DFT results

aqueous [BF2(OH)2]⁻, tetrahedral, singlet / ωB97M-V/SMD//B3LYP-D4 with 12 explicit outer waters / total charge on the outer waters from IAO population analysis: -0.19 e
gaseous SeMe(CF3), name: methyl(trifluoromethyl)selenium / binary-encounter-Bethe (BEB) theory on Hartree-Fock orbitals with an ωB97M-V threshold (remark: not checked against measurements) / total electron impact ionisation cross-section at 10 eV: 0.116 Å² / total electron impact ionisation cross-section at 12 eV: 0.530 Å² / total electron impact ionisation cross-section at 15 eV: 1.31 Å² / total electron impact ionisation cross-section at 20 eV: 2.92 Å² / total electron impact ionisation cross-section at 30 eV: 6.08 Å² / total electron impact ionisation cross-section at 50 eV: 9.21 Å²
adsorbate-free W(110) surface, ordered monolayer of the phosphonic acid C11H25O4P (R-PO(OH)2 → RPO3H* + ½ H2, R = 11-hydroxyundecyl), coverage 3.54 molecules nm⁻², 1 per surface cell / rev-vdW-DF2 (remark: this kind of calculation missed its lab check; such tilts were far too large) / cant angle of the chains from the surface normal: 51 °
H₂* dissociation to 2 H* on Si-terminated tetragonal MoSi₂(112) in the presence of preadsorbed hydrogen (9.7 atoms/nm²), in-plane cell area 1.24 nm² / harmonic transition-state theory on rev-vdW-DF2 (remark: this method missed its lab check on clean surfaces' barriers; the surface itself rearranges; the barrier may be too high, as the path starts above the reactants' lowest state; the layer rearranges into a higher form than its reference, and a lower one may exist; DFT didn't follow the whole path) / log10 of the reverse rate coefficient in s⁻¹ per surface site at 300 °C, for unit coverages of the reacting species: 2.2
Sn5 supported on H-capped Si(111), with a single H atom per top-layer Si atom, best structure from the search, no reaction with the substrate / rev-vdW-DF2 (remark: the same calculation in r2SCAN+rVV10 missed its lab check; rests on an intact structure that is metastable against reacting with the surface) / energy gain per atom on clustering of isolated adatoms (positive if clustering is favourable): 1.79 eV / detachment energy of one atom to an isolated adatom: 2.38 eV / E_3 + E_2 − EN (adsorbed clusters, N the total number of atoms): 3.15 eV
unsupported (011̄2) slab of corundum-type α-Ga₂O₃ (space group R3̄c) containing 8 cation layers, indices for (a, b, c) = (5.0, 5.0, 13.4) Å, 1 H₂O(ads) per 27 Å² on each side / r2SCAN+rVV10 (remark: not checked against measurements) / average bond distance in metal layer 1 counting inward from the surface (mean of top and bottom): 1.966 Å / average bond distance in metal layer 2 counting inward from the surface (mean of top and bottom): 1.988 Å / average bond distance in metal layer 3 counting inward from the surface (mean of top and bottom): 1.981 Å / average bond distance in metal layer 4 counting inward from the surface (mean of top and bottom): 1.984 Å
InGaZnO₄ (amorphous, initially bare) after HF adsorption to a surface coverage of 7.7 per square nanometer, removal of one surface atom as ZnF2(g), surface area of 1.16 nm² per cell / RPBE//r2SCAN+rVV10 (remark: not checked against measurements; a rebuilt layer, which a real surface needn't reach; an upper bound; one patch of a glass that a learned potential made) / removal energy at the easiest site found, with any ligands taken from the surface: 1.68 eV
single gas-phase pair of neutral Li and Ni atoms, energies in the center-of-mass system, collision at zero impact parameter, lowest state found / scalar-relativistic LDA (remark: not checked against measurements) / internuclear separation at closest approach for E = 1 eV: 1.319 Å / internuclear separation at closest approach for E = 3 eV: 1.184 Å / internuclear separation at closest approach for E = 10 eV: 0.993 Å / internuclear separation at closest approach for E = 30 eV: 0.808 Å / internuclear separation at closest approach for E = 100 eV: 0.601 Å / internuclear separation at closest approach for E = 300 eV: 0.4164 Å
hydroxylated monoclinic ZrO2(001), with 7.5 bridging OH per nm², surface Zr atom (bonded to 6 O, and to Cl of the adsorbate; 1.1 Å below the adsorbate-free surface's top heavy atom) beside the adsorbed product of the step O-H* + HfCl4 → O-HfCl3* + HCl, coverage 0.93 per nm² / HSE06 ΔSCF on r2SCAN+rVV10 geometries (remark: its lab check passed, but had no case like this; its calibration, in a metal, may not carry over; the product may have lower forms; less sure for a transition metal in a compound) / EB(Zr 3d5/2) (adsorbate-free surface E_vac = 0, calibrated to one experimental line): 186.62 eV
amorphous InZnO_x (In/Zn = 1/1), In atom (neighbours O at 2.11, 2.16, 2.20, 2.27 and 2.36 Å; H at 1.96 Å; nearest metal Zn at 3.38 Å; 1.96 Å from the defect) at an O vacancy holding two H (charge +2; as one H on metal and a hydroxyl; the missing O was bonded to 4 In; nearest metals In at 2.0 Å, In at 2.1 Å, In at 2.4 Å, In at 2.6 Å and In at 3.5 Å) / DFT (r2SCAN) (remark: such values missed their lab check, which had only other elements; a learned potential made the glass) / ¹¹⁵In C_Q: 193 MHz / EFG asymmetry parameter η: 0.68
OC(O)C(O)CC(O)O adsorbed on Cu(111) / rev-vdW-DF2 / total net Bader charge summed over the adsorbate atoms: -2.03 e / work function shift on adsorption at 1 adsorbate per 0.9 nm²: 1.64 eV / wavenumber of the stiffest harmonic adsorbate mode: 1737 cm-1
iridium oxide (IrO₂) (P4₂/mnm, tetragonal), Cu impurity, chemical-potential range limited by precipitation of the pure elements or by vacancies forming spontaneously, without other compounds as competing phases / RPBE on r2SCAN geometries (remark: not checked against measurements; a structure wasn't relaxed in its final electronic state; this route is in doubt) / equilibrium activation energy for diffusion by the interstitial mechanism, relative to its most stable site (Ir-rich limit): 2.48 eV / equilibrium activation energy for diffusion by the interstitial mechanism, relative to its most stable site (O-rich limit): 4.30 eV
a-SiCN:H (39 at.% H, Si₃₆N₂₂C₂₈H₅₄), reaction Si-H + HBr → Si-Br + H2 of one molecule with one Si-H bond, attack at Si bearing 1 H and 3 N, leaving H attached to 1 Si, at one 1.49 Å bond selected for a low-energy product / r2SCAN+rVV10 (remark: not checked against measurements; the glass is a bond-switching model) / energy of the molecular precursor state relative to the gas-phase molecule plus the empty glass: 0.23 eV
a-TiO₂ with a surface OH coverage of 4.1 per nm², reaction O-H* + TiCl4 → O-TiCl3* + HCl at a full inhibitor layer of bis(dimethylamino)dimethylsilane (bound by SiMe2(NMe2)2 + H* → SiC4H12N* + C2H7N; 2.0 per nm²), 1.46 nm² slab cell, gas phase at 10 Pa / transition-state theory on optB88-vdW//r2SCAN+rVV10 (remark: not checked against measurements; from a constrained structure, not a true saddle; one patch of a glass that a learned potential made; the products lie above the transition state; with estimated vibrations) / log10 of the site-normalized net reaction rate in s⁻¹ at 150 °C, with competing channels neglected: -0.5 / log10 of the site-normalized net reaction rate in s⁻¹ at 250 °C, with competing channels neglected: 0.1 / log10 of the site-normalized net reaction rate in s⁻¹ at 350 °C, with competing channels neglected: 0.5
atomic N adsorbed on hydroxylated rutile SnO2(110), with 4.7 terminal OH and 4.7 bridging OH per nm², coverage of 0.78 nm⁻² / r2SCAN+rVV10 (remark: not checked against measurements; the gap nearly closes, so it's sensitive to the cell and method; a lower structure may have been missed; depends on the slab's thickness; at best metastable, as a reacted form is lower in r2SCAN+rVV10; a bond of the surface opens) / adsorption energy (negative if bound): -0.95 eV / adsorption energy E_ads, with ½ E(N₂) as the adsorbate reference: 3.84 eV
reaction Ir(EtCp)(cod)* + O* → Ir(cyclo[CCH2CH2CHCHCH2CH2CH])(EtCp)* + OH* on Ir(111), cod: 1,5-cyclooctadiene / rev-vdW-DF2 (remark: this method puts whole depositions too far uphill) / reaction energy at infinite separation of the adsorbed species: -2.34 eV